Calculated properties

When cubic spinel Zn2GeO4 (space group Fd-3m) is calculated with r2SCAN meta-GGA, the formation energy per atom is -1.7 eV/atom.

We ran r²SCAN+U on orthorhombic Cu17Mg7O24 (space group Pmm2) and found that its formation energy per atom is -1.4 eV/atom.

We ran r2SCAN meta-GGA on tetragonal HfPt5Sn2 (space group I4/mmm) and found that its formation energy per atom is -0.7 eV/atom.

We ran r2SCAN meta-GGA on trigonal Pd3SiTe5 (space group P31m) and found that its formation energy per atom is -0.2 eV/atom.

We ran HSE06 hybrid DFT on monoclinic AgAuInGaO4 (space group P2/m) and found that its formation energy per atom is -1.1 eV/atom.

When rhombohedral CrCo7As24 (space group R-3) is calculated with r2SCAN meta-GGA, the formation energy per atom is -0.3 eV/atom.

When hexagonal MoGa2 (space group P6_222) is calculated with HSE06 hybrid DFT, the formation energy per atom is 0.0 eV/atom.

We ran r²SCAN+rVV10 on monoclinic Cs2Sn2S3 (space group C2/c) and found that its formation energy per atom is -0.9 eV/atom.